With HSE06 on r2SCAN geometries, we obtain for a Zn atom (bonded to 4 O; 3.23 Å from the defect) at interstitial H (charge +1; as a hydroxyl; nearest metals Zn at 2.3 Å, Ga at 2.4 Å, Zn at 2.8 Å, In at 3.0 Å and Ga at 3.1 Å) in a-InGaZnO4 (remark: such values missed their lab check; a learned potential made the glass; the structure isn't a minimum in HSE06; includes a lasting rearrangement of the glass; the sign means little, as η is near 1) a quadrupole coupling C_Q of ⁶⁷Zn of -10.8 MHz. With r²SCAN, we obtain for a Zn atom (bonded to 3 O; to 4 O without the defect; 2.77 Å from the defect) at an O vacancy (charge +2; the missing O was bonded to 2 Ga and 2 Zn; nearest metals Ga at 1.8 Å, Ga at 2.4 Å, Zn at 2.5 Å, Zn at 2.8 Å and Zn at 2.8 Å) in amorphous Ga-Zn oxide (Ga:Zn = 1:1) (remark: such values missed their lab check; a learned potential made the glass; includes a lasting rearrangement of the glass) a quadrupole coupling C_Q of ⁶⁷Zn of 52.5 MHz and a field-gradient asymmetry η of 0.44. With r²SCAN, we obtain for a Zn atom (bonded to 4 O; 2.74 Å from the defect) at an O vacancy holding one H (charge +1; as H on metal; the missing O was bonded to 2 Ga and 2 Zn; nearest metals Ga at 1.7 Å, Zn at 2.5 Å, Zn at 2.7 Å, Zn at 3.4 Å and Ga at 3.6 Å) in amorphous Ga-Zn oxide (Ga:Zn = 1:2) (remark: such values missed their lab check; a learned potential made the glass; includes a lasting rearrangement of the glass) a quadrupole coupling C_Q of ⁶⁷Zn of 31.8 MHz and a field-gradient asymmetry η of 0.24. Calculations on a Zn atom (neighbours O at 1.90, 1.98, 2.02 and 2.06 Å; nearest metal Zn at 3.05 Å; 2.55 Å from the defect) at interstitial H (charge +1; as a hydroxyl; nearest metals Zn at 2.5 Å, Zn at 2.6 Å, In at 2.8 Å, Zn at 2.8 Å and Zn at 2.9 Å) in amorphous In-Ga-Zn oxide (In:Ga:Zn = 1:1:2) with HSE06 on r2SCAN geometries (remark: such values missed their lab check; a learned potential made the glass; the sign means little, as η is near 1) yield a quadrupole coupling C_Q of ⁶⁷Zn of 16.3 MHz and a field-gradient asymmetry η of 0.94. Calculations on a Zn atom (bonded to 4 O at 1.94 to 2.06 Å) (the higher in coupling of 2 such) in amorphous In-Zn oxide (In:Zn = 1:5) (defect-free, quenched sample 2) with LAK on r2SCAN geometries (remark: such values missed their lab check; a learned potential made the glass) yield a quadrupole coupling C_Q of ⁶⁷Zn of 19.8 MHz. With HSE06 on r2SCAN geometries, we obtain for a Zn atom (bonded to 4 O; 3.50 Å from the defect) at an O vacancy holding one H (charge -1; as H on metal; the missing O was bonded to 2 In and 2 Zn; nearest metals In at 1.6 Å, In at 1.9 Å, In at 2.5 Å, Zn at 2.5 Å and Zn at 2.8 Å) in amorphous indium gallium zinc oxide with an atomic ratio of In:Ga:Zn = 5:1:6 (remark: such values missed their lab check; a learned potential made the glass; it may ionize in a larger cell; metals trap two of the electrons, and in HSE06 such forms are almost never as stable as charge +1; includes a lasting rearrangement of the glass; the sign means little, as η is near 1) a quadrupole coupling C_Q of ⁶⁷Zn of 10.8 MHz. With HSE06 on r2SCAN geometries, we obtain for a Zn atom (bonded to 4 O; 2.40 Å from the defect) at interstitial H (charge -1; as a hydroxyl; nearest metals Ga at 2.3 Å, Zn at 2.4 Å, Zn at 2.7 Å, Zn at 2.8 Å and In at 3.0 Å) in amorphous indium gallium zinc oxide with an atomic ratio of In:Ga:Zn = 1:3:6 (remark: such values missed their lab check; a learned potential made the glass; metals trap two of the electrons, and in HSE06 such forms are almost never as stable as charge +1) a quadrupole coupling C_Q of ⁶⁷Zn of -30.8 MHz. With HSE06 on r2SCAN geometries, we obtain for a Zn atom (neighbours O at 1.90, 1.93, 1.98 and 2.00 Å; nearest metal In at 2.74 Å; 3.99 Å from the defect) at interstitial H (charge +1; as a hydroxyl; nearest metals In at 2.6 Å, In at 2.6 Å, In at 2.7 Å, Ga at 2.8 Å and Ga at 2.9 Å) in amorphous In-Ga-Zn oxide (In:Ga:Zn = 3:1:2) (remark: such values missed their lab check; a learned potential made the glass) a quadrupole coupling C_Q of ⁶⁷Zn of -20.7 MHz and a field-gradient asymmetry η of 0.28.